DFT-PBEsol predicts that LiAg6Al [P4/mmm] (remark: doubtful) has a density of electronic states g(E) within roughly 0.2 eV on either side of the Fermi level of 0.239 states/eV per atom.
DFT-PBEsol predicts that Rb₃CsP₂F₁₀ [Pmm2] (remark: doubtful) has a directionally averaged hole effective mass (harmonic mean) of 5.839 m₀.
PET-OMat-S (machine-learned potential) gives CdZn₇Ba₂ [P4̄m2] (remark: doubtful: it relaxed to a cell whose proportions differ from the given one's by over 8%) a G_VRH of 13.47 GPa, a Young's modulus (Voigt–Reuss–Hill average) of 36.13 GPa, an elastic stiffness c11 of 53.80 GPa, an elastic stiffness c12 of 29.64 GPa, an elastic stiffness c13 of 31.15 GPa and an elastic stiffness c33 of 50.11 GPa.
DFT-PBEsol predicts that Pd4NiAgSn2 [P4/nmm] has an average volume per atom of 15.5 A^3/atom.
DFT-PBEsol predicts that Cu7Au2 [P-31m] has an average volume per atom of 12.9 A^3/atom.
HSE06+D3 gives ScGa₂B₃N₆ [P6̄2m] a computed VBM–CBM gap of 2.14 eV.
PET-OMat-S (machine-learned potential) gives iron(III) sulfide [P3̄1c] a lowest optical phonon frequency at Γ (imaginary shown as negative) of 29.00 cm^-1.
LAK gives MgSiCo₂ [Fm3̄m] an average volume per atom of 11.4 A^3/atom.
SOGGA predicts that Cd₃Hg₂S₃Se₂ [R3m] (remark: doubtful: it includes the strain energy of another functional's geometry) has a formation energy per atom of -0.38 eV atom⁻¹.
SevenNet-0 (machine-learned potential) predicts that NiPt₄Co₄ [I4/mmm] has a lowest optical phonon frequency at Γ (imaginary shown as negative) of 66.86 cm^-1.
OFR2 predicts that ZnMgGe [P6₃/mmc] has an average volume per atom of 18.2 A^3/atom.
PET-OMAD-S (machine-learned potential) gives InGa3Al3As7 [R3m] an elastic stiffness c44 of 29.63 GPa, a Voigt-Reuss-Hill Poisson ratio ν_VRH of 0.273, an empirically estimated Vickers hardness of 5.109 GPa, an isotropic aggregate V_P of 4.809 km/s, a v_t (polycrystal) of 2.689 km/s and a Debye temperature Θ_D from the average sound velocity of 310.9 K.
DFT-PBEsol predicts that GaCr₃N [Cmcm] (remark: doubtful) has a crystallographic density D_x of 7.353 g/cm³, a mean nearest-neighbor separation of 2.035 Å, a lattice constant a of 2.804 Å, a length of lattice vector b of 10.01 Å, a unit-cell parameter c of 7.718 Å and an average of the 2 shortest interatomic distances from the Cr site of 1.918 Å.
DFT-PBEsol predicts that RuCo₃Rh₈Mo₄ [Cm] has a formation energy per atom of -0.19 eV atom⁻¹.
DFT-r2SCAN predicts that Mn₄C₃O [R3̄m] has a net magnetization of 1.52 μB per atom.
MACE-MPA-0 (machine-learned potential) predicts that a 2D form of MoSnS₄ has a formation energy per atom of -0.34 eV atom⁻¹.
DFT-PBEsol gives Zn₄Co₃Fe [P4/mmm] ((001)-plane biaxial strain: +1.5%) an average volume per atom of 11.7 A^3/atom.
DFT-r2SCAN predicts that CrRh2 [Pnma] has a formation energy per atom of -0.02 eV atom⁻¹.
r²SCAN+rVV10 predicts that nickel orthosilicate spinel ((001)-plane biaxial strain: +2%) has a net magnetization of 0.57 μB per atom.
DFT (LDA) gives Ir₂RuWO₈ [Cmm2] (ε_[100] = +3%, uniaxial) an average volume per atom of 10.6 A^3/atom.
rev-vdW-DF2 predicts that V2Se3Te [P-6m2] has a computed VBM–CBM gap of 0.00 eV.
DFT-PBEsol predicts that Ta3Rh3Cu4 [P3m1] has a formation energy per atom of 0.14 eV atom⁻¹.
optB86b-vdW gives Au₅Fe₂Si [Pbam] (remark: not the ground state; doubtful: it includes the strain energy of another functional's geometry) a formation energy per atom of 0.19 eV atom⁻¹.
r²SCAN+rVV10 predicts that CoTeBr [P3m1] has a directionally averaged hole effective mass (harmonic mean) of 1.614 m₀, a G_VRH of 17.04 GPa, a Young's modulus (Voigt–Reuss–Hill average) of 43.66 GPa, an elastic stiffness c11 of 117.1 GPa and an elastic stiffness c12 of 35.83 GPa.
DFT (LDA) gives AuNi₅ [P4/mmm] a net magnetization of 0.42 μB per atom.
DFT-PBEsol gives Mo5Ge3 [I4/mcm] (+0.75% uniaxial strain along [001]) a density of electronic states g(E) within roughly 0.4 eV on either side of the Fermi level of 0.686 states/eV per atom, a strain energy of 0.804 meV/atom and a σ (uniaxial, tension positive) of 2.228 GPa.
rev-vdW-DF2 gives Mg₂Pb₃S₅ [R3m] a formation energy per atom of -0.96 eV atom⁻¹.
PET-OMat-S+D3(BJ) (machine-learned potential) gives ScAgTeS [I2₁2₁2₁] an average volume per atom of 27.6 A^3/atom.
DFT-PBEsol predicts that Sn₂Cu₅Ni [Pmm2] has a density of electronic states g(E) within roughly 0.2 eV on either side of the Fermi level of 0.342 states/eV per atom.
DFT-r2SCAN predicts that AlGa₄As₂Sb₃ [Imm2] has a directionally averaged hole effective mass (harmonic mean) of 0.092 m₀.
WC gives B27 titanium monosilicide (shear strain of +4.5% between the [001] and [010] directions) a density of electronic states g(E) within roughly 0.2 eV on either side of the Fermi level of 0.318 states/eV per atom.
PET-OMat-S (machine-learned potential) predicts that AlTaNi₂ [P4/mmm] has a formation energy per atom of -0.43 eV atom⁻¹.